Crystal  Case  Theory  Remark  Result
amorphous Si3N4 film surface with NH2 and NH site densities of 4.3 and 4.3 nm⁻², respectively  reaction N-H* + HfCl4 → N-HfCl3* + HCl at a full inhibitor layer of trichloro(propyl)silane (bound by Si(nPr)Cl3 + H* → SiC3H7Cl2* + HCl; 2.6 per nm²), less one molecule per cell,, surface cell area 1.16 nm², p = 10 Pa  transition-state theory on ωB97M-V//r2SCAN+rVV10  not checked against measurements; an unconfirmed saddle; its edge-sharing tetrahedra may be unusually reactive; one patch of a glass that a learned potential made; the slab has a lower form; with estimated vibrations  log10 of the net rate per site in s⁻¹ at 150 °C, ignoring competing reactions -10.8; log10 of the net rate per site in s⁻¹ at 250 °C, ignoring competing reactions -9.1; log10 of the net rate per site in s⁻¹ at 350 °C, ignoring competing reactions -7.9
free-standing (0001) film of 4 cation layers cut from layered hexagonal (P63/mmc) GaN  clean slab, indexed to a 3.3 × 3.3 × 4.7 Å bulk cell  r2SCAN+rVV10  not checked against measurements  average Bader charge per cation in cation layer 1 from the higher-E_vac surface 1.62 e; average Bader charge per cation in cation layer 2 from the higher-E_vac surface 1.67 e; average Bader charge per cation in cation layer 3 from the higher-E_vac surface 1.67 e; average Bader charge per cation in cation layer 4 from the higher-E_vac surface 1.62 e
porous methylated silica glass (SiCOH) containing two CH3 groups per three Si (modeled by Si27C18O45H54)  reaction Si-CH3 + H2 → Si-H + CH4 of one molecule with one Si-CH3 bond, scission of a representative 1.84 Å bond, with 3 O and 1 C around the attacked silicon and 3 H and 1 Si around the leaving carbon, whose other bonds lie 111°, 111° and 112° from it  PBE0-D3(BJ) on r2SCAN+rVV10 geometries  barely checked against measurements; the glass is a bond-switching model; other bonds change too; probably about 0.2 eV too low, to judge by coupled cluster on molecules  ΔE‡ (relative to the separated gas molecule and glass) 2.96 eV; barrier to reaction from the molecule's energetically most favourable state beside the bond 3.02 eV
gas-phase reaction Al(dmap)(CH3)2 → Al(CH3N(CH3)CH2CH(CH2)O)(CH3) + CH4  dmap: 1-dimethylamino-2-propoxide  transition-state theory on ωB97M(2)//PBE0-D3(BJ) with Lindemann falloff  the same calculation in ωB97M-V missed its lab check on main-group rates  log10 of the pressure-dependent rate constant in s⁻¹ at 300 °C and 100 Pa of N2 -13.9